Computed values

Calculations on cubic SnV$_4$Te$_8$ (space group F$\bar{4}$3m) with DFT-HSE06 yield a highest spin magnetic moment among all atomic sites of 2.148 μ_B.
With DFT-r2SCAN, we obtain for TiAgZnIn (space group P4mm) a mean density of states in a window of roughly ±0.2 eV centred on E$_F$ of 0.522 states/eV per atom, an average electron speed at the Fermi level of 4.217 10⁵ m/s, a Drude ħω_p (rms average over x, y and z) of 4.132 eV, a bare in-plane plasma frequency ω$_p$,ab of 4.182 eV, an intraband plasma energy for polarisation parallel to the c axis of 4.031 eV and a bulk resistivity × MFP, directional mean of 14.67 10⁻¹⁶ Ω m².
With vdW-DF3-opt2, we obtain for tetragonal AgPd$_3$ (space group I4/mmm) a mean density of states in a window of roughly ±0.2 eV centred on E$_F$ of 1.413 states/eV per atom and an average electron speed at the Fermi level of 2.346 10⁵ m/s.
With MS1, we obtain for tetragonal Nb$_2$CaSrN$_2$O$_4$ (space group I4mm) an E$_f$ of -2.37 eV atom⁻¹.
With r2SCAN+D3(BJ)-ATM, we obtain for Na2AlGaTe4 (space group I-42m) a hole effective mass (harmonic mean over directions) of 0.497 m_0.
With rev-vdW-DF2, we obtain for orthorhombic Na$_2$GeClBr$_3$ (space group Immm) an E$_f$ of -1.29 eV atom⁻¹.
With DFT (LDA), we obtain for PtF2Br2 (space group Cmmm) a K$_0$ of 49 GPa.
Calculations on Cd2SSe (space group P-4m2) (+4.5% biaxial strain in the (110) plane) with DFT (LDA) yield an atomic volume of 25.7 Å³ per atom.
Calculations on monoclinic Sn$_3$Pb$_7$ (space group C2/m) with DFT-PBEsol (remark: without LO-TO splitting) yield a highest optical phonon frequency at Γ of 83 1/cm.
With DFT (LDA), we obtain for orthorhombic Rh$_3$Ru (space group Pmmm) (remark: doubtful) an average electron speed at the Fermi level of 4.607 10⁵ m/s.
Calculations on monoclinic Hg$_3$MgS$_2$Te$_2$ (space group Pm) with DFT-r2SCAN yield a cell parameter a of 7.189 Å, a lattice parameter b of 4.407 Å, a cell length c of 7.547 Å, a ρ$_{calc}$ of 6.566 g/cc, an average nearest-neighbour interatomic distance of 2.581 Å and a lattice angle β of the conventional cell of 90.27 degrees.
With DFT-PBEsol, we obtain for MgTiGa2 (space group P4/mmm) (-0.8% uniaxial strain along [001]) a mean density of states in a window of roughly ±0.2 eV centred on E$_F$ of 0.370 states/eV per atom, an average electron speed at the Fermi level of 5.336 10⁵ m/s, an E$_{strain}$ of 0.466 meV/atom and a longitudinal stress in uniaxial tension (+) or compression (−) of -1.203 GPa.
Calculations on orthorhombic ordered Ga$_{0.75}$Al$_{0.25}$N (space group Amm2) (uniaxial [001] strain of -1.5%) with DFT-HSE06 yield a theoretical VBM–CBM gap of 3.55 eV. Experiment gives Ga0.75Al0.25N (alloy) an optical gap of 4.2 eV (film, nanostructure, 10 K, approximate absorption edge, waveguide layer in GaN quantum dot heterostructure, photoluminescence excitation).
With SCAN+rVV10, we obtain for tetragonal InMoHf$_2$ (space group P4/mmm) a mean density of states in a window of roughly ±0.2 eV centred on E$_F$ of 0.506 states/eV per atom and an average electron speed at the Fermi level of 4.496 10⁵ m/s.
Calculations on rhombohedral AlGa$_4$N$_4$Sb (space group R3m) with DFT-r2SCAN yield a ρ$_{calc}$ of 5.603 g/cc, an average nearest-neighbour interatomic distance of 2.016 Å, a cell parameter a of 3.152 Å, a cell length c of 49.97 Å and a mean bond length between the Sb site and its 4 nearest neighbours of 3.050 Å.
Calculations on C15 Co$_2$Ti (+3.6% shear deformation between [001] and [110]) with MEAM (force field) yield a lowest optical-branch frequency at the BZ center (negative for an imaginary mode) of 91.13 1/cm.